Computed values

α-cristobalite SiO2(101) with 4.9 F per nm², surface F atom (bonded to Zr of the adsorbate; 0.7 Å above the adsorbate-free surface's top heavy atom) beside reacted ZrCp(NMe2)3 (split into C9H17FN2Zr (with F from the slab, with no bond to the surface) and C2H6N (on Si)), coverage 0.61 per nm²
functional: HSE06 ΔSCF on r2SCAN+rVV10 geometries
remark: its lab check passed, but had no case like this; other products may be lower
core-level F 1s binding energy (from the vacuum level of the adsorbate-free surface, calibrated to one measured line): 689.73 eV

beta-Ga2O3, pair made of sulfur at the oxygen position and a vacant gallium site, charge 0, spin 1/2, on the Ga site with 4 O at a mean 1.84 Å and the O site with 3 Ga at a mean 1.87 Å, about C1 symmetry, nucleus: Ga with 6 O at 1.95 to 2.13 Å, 3.43 Å from the atom with the most spin
functional: HSE
remark: a lower, rearranged state exists
quadrupole coupling eQVzz/h of ⁶⁹Ga: -18.4 MHz
field-gradient asymmetry η: 0.36
net spin on the atom (in its Voronoi cell): -0.002 electrons
net s spin on the atom (in its PAW sphere): -0.002 electrons
net p spin on the atom (in its PAW sphere): -0.002 electrons

surface reaction AlCl2I* → AlCl2* + I* on aluminum-terminated D023-ZrAl3(110)
functional: harmonic transition-state theory on optB88-vdW//rev-vdW-DF2
remark: the same calculation in rev-vdW-DF2 missed its lab check on barriers; the saddle is mainly another motion than the bond's breaking
log10 of the forward rate constant in s⁻¹ (200 °C): 12.2
log10 of the forward rate constant in s⁻¹ (300 °C): 12.2
log10 of the forward rate constant in s⁻¹ (400 °C): 12.2
log10 of the backward rate constant in s⁻¹ (300 °C, per site at unit coverages): 10.6
log10 of the reaction probability per collision from the gas (300 °C): 0.0

the intermediate in the aqueous cleavage of the Si-C bond of Si(OH)2F-CH2SiH3 (a cluster model of SiC or SiCO) by HF with H3O⁺, 3 further explicit waters, etchant at 1 mol/L, its parts already together, associative path; at this point: adduct
functional: ωB97M-V/SMD//B3LYP-D4
Si-C Wiberg bond order (bond to the leaving group): 0.76
intrinsic atomic orbital charge on the central Si: 1.87 e
intrinsic atomic orbital charge on the leaving C: -1.12 e

SiF3N(CH3)2 on (010)-oriented NiSi with a mixed Ni/Si terminating layer (crystal axes chosen so that b < a < c)
functional: rev-vdW-DF2
remark: this method missed its lab check on binding energies
harmonic free energy of adsorption at 10 Pa (200 °C): 0.80 eV
harmonic free energy of adsorption at 10 Pa (300 °C): 1.08 eV
harmonic free energy of adsorption at 10 Pa (400 °C): 1.35 eV

initially unpassivated ruthenium (10-10) surface with nitrogen adsorbed to an areal density of 8.7 atoms/nm², removal of one surface atom as Ru(g), 0.92 nm² supercell
functional: RPBE//r2SCAN+rVV10
remark: not checked against measurements; an upper bound; its electronic state is in doubt; r2SCAN+rVV10's magnetism here may be an artefact
removal energy (at the easiest site found, with any ligands taken from the surface): 6.56 eV

3-atom Mn cluster on the bare ZrN(100) surface, lowest-energy isomer identified, without surface reaction
functional: r2SCAN+rVV10
remark: this method missed its lab check; its magnetic state differs between methods
binding energy per atom against isolated adatoms (positive if bound): 0.37 eV
energy to detach one atom as an isolated adatom: 0.54 eV
binding energy per atom against free atoms (positive if bound): 2.49 eV

B1 MgO, sulfur at the oxygen position, charge +1, spin 1/2, about D2h symmetry, nucleus: Mg with 6 O at 2.07 to 2.18 Å, 4.73 Å from the atom with the most spin, mean of 4 alike
functional: r2SCAN on HSE06 geometries
remark: the isotropic part lacks core polarization
isotropic ²⁵Mg hyperfine coupling a: 0.61 MHz
axial ²⁵Mg hyperfine coupling b (A∥ = a + 2b): -0.14 MHz

Pca2₁ ZrO2 with 12.5% Ga on cation sites, compensated by vacancies on 3.12% of O sites, (111) thin film, in-plane biaxial strain +2%, one Zr28Ga4O62 quasirandom supercell, homogeneous ferroelectric switching along the Pbcm path in which O²⁻ penetrates the cation planes
functional: GGA-PBEsol
remark: not checked against measurements; the polar phase is strongly distorted; includes an atom's hop to another site
switching barrier: 132.7 meV per formula unit
energy of the reversed state relative to the start, with the dopants left in place: 9.7 meV per formula unit
spontaneous polarization (half the charge switched along c): 81.9 μC/cm²

the reaction CH4* → CH3* + H* on Si-terminated tetragonal MoSi2(112) precovered with 6.5 CH3 per nm², 1.24 nm² cell
functional: harmonic transition-state theory on RPBE//rev-vdW-DF2
remark: the layer has a lower arrangement that the search missed; the surface itself rearranges; may include a further rebuilding of the surface
log10 of the reaction probability per collision from the gas (300 °C, if the layer doesn't block it): -25.5

reaction AlH2(iPr-amd)* → AlH(iPr-amd)* + H* on Al/Cu-terminated θ-CuAl2(101), iPr-amd: N,N'-diisopropylacetamidinate
functional: r2SCAN+rVV10//rev-vdW-DF2
remark: this method puts whole depositions too far uphill
reaction energy (each species adsorbed separately): -0.24 eV

Pd dopant at the fcc-Cu Σ17[001](410) STGB, area per solute atom of 0.79 nm²
functional: RPBE
remark: only its sign in r2SCAN was checked against measurements
Rice-Wang change in the work of separation per solute atom (negative if embrittling) (solute left where the cleavage finds it): 0.33 eV